At the r²SCAN level, nitrogen substituting for oxygen in amorphous gallium zinc oxide with Ga:Zn = 2:1 (O site originally coordinated by two Ga at 1.80 and 1.84 Å and one Zn at 2.13 Å) (remark: a learned potential made the glass; not checked against measurements, and a related check on crystals missed; the RPA puts such levels lower in energy; one site in one model) shows a transition level (1+/1-) below Ec of 1.07 eV.